Simulation summary

- Ba2NdAlO5 (P21): r2SCAN meta-GGA incompressibility 67 GPa
- tetragonal Ba₂O (P4/nmm): rev-vdW-DF2 IP of the freestanding monolayer 2.19 eV, work function difference ΔΦ between the two faces of a free-standing layer 0.00 eV, calculated Eg(monolayer) − Eg(bulk) 0.00 eV, net sheet magnetisation of a free-standing layer 0 μB per nm², energy per unit area required to peel a layer from the bulk 29.5 meV/Å²
- monoclinic AsCdPSi (Cc), start: r²SCAN, carriers: holes: G₀W₀@r2SCAN G₀W₀ quasiparticle hole mass in the direction of smallest mass 0.18 m₀, maximum directional hole effective mass (G₀W₀) 0.71 m₀, assured hole density-of-states effective mass (G0W0) 0.37 m₀, G0W0 Fermi surface complexity factor for holes 1.1, assured hole complexity factor (G0W0) 1.1
- tetragonal CdCeO₈P₂ (I4̄m2): r2SCAN+rVV10 volume per atom 12.1 A^3/atom